Simulation summary

PbCaTa2O6 (I-42m)
functional: PBE
heat of formation: -2.38 eV/atom